DFT results

Q: What does GGA-PBEsol give for Ga7BIn4P8As4 (Fmm2)?
A: The hole eff. mass (directional harmonic avg.) is 0.147 m₀ and the energy relative to the composition-weighted average of Ga2InP2As and B2InP2As in their Pmm2 forms is 15.91 meV/atom.